formula; symmetry; system; theory; remark; result
triclinic PbSn2S3; P-1; Sn_Pb⁰ center, 36-atom supercell, elemental reference states; PET-MAD-S 1.6 (machine-learned potential); -; E_form 0.25 eV
V2CoNiSi2; P-4m2; neutral Co vacancy, 24-atom cell; PBEsol+DMFT; -; "maximum dynamically screened moment of a d shell in the paramagnetic state 0.398 μ_B; instantaneous d-shell moment (maximum over sites) 1.905 μ_B"
orthorhombic LaIrIn2; Cmcm; -; r²SCAN; -; density of states N(E) averaged over approximately E_F ± 0.2 eV 0.486 states/eV per atom
tetragonal HfTiIrAl8; I4/mmm; -; TM; doubtful: it includes the strain energy of another functional's geometry; E_mix (ref. Hf2IrAl8 and Ti2IrAl8, both P4/mmm) 4.351 meV atom⁻¹
tetragonal TiTaWAl(110); P4mm; film thickness 6.9 Å; r2SCAN+SOC; -; density of states N(E) averaged over approximately E_F ± 0.2 eV 0.828 states/eV per atom
monoclinic YSc2InN4; P2/m; In_Y⁰ center, 32-atom supercell, elemental reference states; HSE06; doubtful: it includes the strain energy of another functional's geometry; E_form 4.25 eV
hexagonal CaAu6Zn6; P6/mmm; Zn_Au⁰ center (14-fold site), periodic cell with 39 atoms; r²SCAN; -; density of states N(E) averaged over approximately E_F ± 0.4 eV 0.312 states/eV per atom
rhombohedral Mg2Ni3As; R-3m; Mn_Ni center, 1 of 12 replaced; LDA; -; "density of states N(E) averaged over approximately E_F ± 0.4 eV 0.513 states/eV per atom; spin polarization near the Fermi level -1.67 %; total magnetization of the cell 2.798 μ_B; maximum site-projected spin moment 3.121 μ_B"